Simulation summary

When a sheet of Hf3S5Te in P31m (1 layer) is calculated with HSE12, the electron affinity is 4.71 eV.